DFT results

bare Mo(110) as against amorphous SiO$_2$ with 4.1 × 10¹⁴ OH/cm², initial uptake of tricarbonyl(trimethylenemethane)ruthenium after the inhibitor butanal (100 Pa; a full layer wherever it stays), precursor at 10 Pa
functional: transition-state theory on r2SCAN+rVV10 (no better than guessing on published processes)
remark: this method missed its lab check on sticking probabilities; first steps on ideal surfaces, not a film's selectivity; one patch of a glass that a learned potential made; the reference surface relaxed to a lower form; the slab has a lower form; this approach missed its lab check on selectivity; uptake on Mo(110) may be too high
log10 of the uptake rate on Mo(110) over that on SiO2 (150 °C): -31.0